Calculated properties

Q: What does CCSD(T) with measured sublimation enthalpies give for the reaction Ni(acac)2(g) + Si2H6(g) → Ni(s) + 2 SiH3OC(CH3)(CHC(CH3)(O))(g) (acac: acetylacetonate)?
A: The reaction enthalpy at 298 K is -0.84 eV.

Q: What does ωB97M(2) with measured sublimation enthalpies give for the reaction 1/2 [Cu(Me-amd)]2(g) → Cu(s) + CH3NCCH2(g) + HCN(g) + 3/2 H2(g) (Me-amd: N,N'-dimethylacetamidinate) (remark: the same calculation in ωB97M-V missed its lab check)?
A: The reaction enthalpy at 298 K is 2.96 eV.